{"compound": "palladium nickel telluride PdNiTe4", "space_group": "P2/m", "system": "+6.75% shear deformation between [001] and [010]", "method": "rVV10", "lowest zone-centre optic mode frequency (negative when imaginary) [cm-1]": 59.94}
{"compound": "half-Heusler MgCuSb", "space_group": "F-43m", "method": "DFT-LDA", "lowest zone-centre optic mode frequency (negative when imaginary) [cm-1]": 171.0}